Computed values

a Ga dangling bond (backed by three N) near the interface of Si3N4 on the polar faces of GaN, 0.6 Å into the GaN from interface 1, the Ga face, (0001), of GaN against Si3N4
functional: DFT-r2SCAN
remark: one site in one model; the defect moves or rebonds away from this site; the same calculation in HSE06 failed its lab check on Si and SiC
trap energy E_T − E_V for the +1/-1 transition, with respect to the GaN valence band: 1.80 eV